At the PET-OMat-S (machine-learned potential) level, CdZnGe2Bi4 (I-4) shows a K0 of 35 GPa. According to r2SCAN+D3(BJ), Hf3Zr2S6Se4 (P3m1) has a harmonic mean of the directional hole effective masses of 0.284 mₑ. According to rev-vdW-DF2, hexagonal LaCd3Al2 (No. 191) has a K0 of 58 GPa. At the PET-MAD-S 1.6 (machine-learned potential) level, rhombohedral ordered InAs0.75Sb0.25 (No. 160) shows an enthalpy of formation of -0.33 eV/atom. At the optB88-vdW level, rhombohedral Rb4SnP2 (No. 166) shows a lowest q = 0 optical phonon frequency ν_opt (minus sign if imaginary) of -159.4 cm-1. According to HSE06, monoclinic MgRuSn2O6 (No. 12) has a magnetic moment of 0.09 μB per atom. At the PBEsol+SOC level, LiAg (Fd-3m) shows an average DOS within approximately ±0.2 eV of the Fermi level of 0.336 states/eV per atom. According to HSE06, trigonal La2Cu (No. 164) (remark: without LO-TO splitting) has a highest optical phonon frequency at Γ of 127 cm-1. As measured, Co2MnGa (Fm-3m) has a saturation moment per atom of 1.01 μB (cubic Heusler). According to LDA, full-Heusler Co2MnGa has a magnetic moment of 1.01 μB per atom. According to r2SCAN, orthorhombic V4NiPd (No. 65) (-3% equibiaxial strain in (001)) has an average DOS within approximately ±0.2 eV of the Fermi level of 0.992 states/eV per atom, an energy relative to the unstrained structure of 10.52 meV atom⁻¹ and an average in-plane normal stress (+ tensile, − compressive) of -3.861 GPa. According to r2SCAN, rhombohedral AuRhS2 (No. 166) has a total (electronic + ionic) dielectric constant of 12.8. At the PBEsol level, orthorhombic Nb3CuAu2Zn6 (No. 65) (uniaxially strained by -1.2% along [010]) shows a lowest q = 0 optical phonon frequency ν_opt (minus sign if imaginary) of 48.74 cm-1. According to r2SCAN, tetragonal ordered Cs0.5Rb0.5CdBi (No. 99) has an average DOS within approximately ±0.2 eV of the Fermi level of 0.090 states/eV per atom. According to HSE06, RePt2 (Cmcm) has an average DOS within approximately ±0.2 eV of the Fermi level of 0.464 states/eV per atom. According to B3PW91, orthorhombic BeHg3S2Se2 (No. 42) has a volume of 24.3 Å^3/atom. According to r2SCAN, Fe2InB2 (Cmmm) has an a-axis length of 2.939 Å, a cell length b of 12.27 Å, a unit-cell edge length c of 2.885 Å, a density ρ of 7.920 g/cm3 and an average nearest-neighbor distance of 2.066 Å.